1. Mg₂Cu₃P (P6₃/mmc), (10-10) slab, thickness t = 8.6 Å: HISS (remark: doubtful: the k-mesh, or the interpolation on it, may be too coarse) workfunction 3.79 eV